optB88-vdW gives a (001)-oriented film of ordered PtGe0.5Si0.5 (thickness: approx. 7 Å, indexing: ordered cell, substitution: Pb for outermost Ge) a density of states within about 0.2 eV of the Fermi level of 0.396 states/eV per atom.
DFT-LDA gives the (010) facet of ScGe (scandium germanide) (space group Cmcm) (10.1 Å thick) a density of states within about 0.2 eV of the Fermi level of 0.612 states/eV per atom.
GGA-PBE gives a sheet of PtSeTe (space group P3m1) (3 layers) a density of states within about 0.2 eV of the Fermi level of 0.271 states/eV per atom.
PW91 predicts that the (010) facet of ordered Hf0.5Zr0.5Si (space group Pmc21) (10.6 Å thick) has a density of states within about 0.2 eV of the Fermi level of 0.661 states/eV per atom.
GGA-PBEsol predicts that Ta2WMo2 (space group Fmmm) has a density of states within about 0.2 eV of the Fermi level of 0.539 states/eV per atom.
GGA-PBE gives the (100) facet of TiVO4 (titanium vanadium oxide) (space group I-4m2) (7.5 Å thick) a density of states within about 0.2 eV of the Fermi level of 0.350 states/eV per atom, a spin polarisation near the Fermi level of 73.02 % and a largest spin moment on one atom of 1.051 μB.
DFT-LDA gives a (110)-oriented film of Cu (approx. thickness 10 Å, Ni instead of the outermost Cu) (remark: doubtful) a density of states within about 0.2 eV of the Fermi level of 0.857 states/eV per atom and a spin polarisation near the Fermi level of -45.45 %.
DFT-LDA gives a (010)-oriented film of PtSi (platinum silicide) (~7 Å thick) a density of states within about 0.2 eV of the Fermi level of 0.380 states/eV per atom.
GGA-PBE gives the (100) facet of Ir2B3 (iridium boride) (space group C2/m) (20.9 Å thick) a density of states within about 0.2 eV of the Fermi level of 0.282 states/eV per atom.
GGA-PBEsol predicts that a (001) film of In (about 11 Å thick, with Ag for the outermost In) has a density of states within about 0.2 eV of the Fermi level of 0.467 states/eV per atom.
GGA-PBEsol gives a (11-20)-oriented film of CrB2 (chromium boride) (~7 Å thick) a density of states within about 0.2 eV of the Fermi level of 0.607 states/eV per atom, a spin polarisation near the Fermi level of -9.39 % and a largest spin moment on one atom of 0.625 μB.
GGA-PBE predicts that the (11-20) surface of AlZr (space group P-6m2) (7.7 Å film) has a density of states within about 0.2 eV of the Fermi level of 0.797 states/eV per atom.
GGA-PBEsol gives the (100) facet of Co-Pd compound Co4Pd3 (space group C2/m) (5.2 Å thick) a density of states within about 0.2 eV of the Fermi level of 1.248 states/eV per atom, a spin polarisation near the Fermi level of -71.14 % and a largest spin moment on one atom of 1.948 μB.
DFT-LDA gives ZrSnTe4 (zirconium tin telluride) (space group P2/m) a density of states within about 0.2 eV of the Fermi level of 0.470 states/eV per atom.
PBE+rVV10L gives the (010) facet of ordered PdGe0.5Si0.5 (space group Pmc21) (18.5 Å thick) a density of states within about 0.2 eV of the Fermi level of 0.388 states/eV per atom.
GGA-PBE gives the (010) facet of Hf-Mo compound HfMo (space group Cmmm) (9.8 Å thick) a density of states within about 0.2 eV of the Fermi level of 1.137 states/eV per atom.
DFT-LDA gives the (010) facet of ScVSi2 (scandium vanadium silicide) (space group Pmc21) (10.1 Å thick) a density of states within about 0.2 eV of the Fermi level of 0.812 states/eV per atom.
DFT-LDA gives the (110) facet of beta-tin Si (11.9 Å thick) (remark: doubtful: the k-mesh, or the interpolation on it, may be too coarse) a density of states within about 0.2 eV of the Fermi level of 0.428 states/eV per atom.
PW91 gives CaBe2Ge2 (space group P4/nmm) a density of states within about 0.2 eV of the Fermi level of 0.139 states/eV per atom.
GGA-PBE predicts that the (010) surface of CoAl (space group C2/m) (5.8 Å film) has a density of states within about 0.2 eV of the Fermi level of 1.002 states/eV per atom, a spin polarisation near the Fermi level of -50.78 % and a largest spin moment on one atom of 1.243 μB.
r²SCAN predicts that the (110) facet of B2 W0.5Mo0.5 (8.9 Å thick) has a density of states within about 0.2 eV of the Fermi level of 0.769 states/eV per atom.
GGA-PBEsol gives Ni2InSb (nickel indium antimonide) (space group Pmn21) a density of states within about 0.2 eV of the Fermi level of 0.378 states/eV per atom.
revPBE+D3(BJ) gives the (11-20) surface of AgCuAl (space group P3m1) (7.0 Å film) a density of states within about 0.2 eV of the Fermi level of 0.286 states/eV per atom.
SCAN predicts that the (100) facet of Co2HfSi2 (cobalt hafnium silicide) (space group I4/mmm) (7.4 Å thick) has a density of states within about 0.2 eV of the Fermi level of 0.827 states/eV per atom.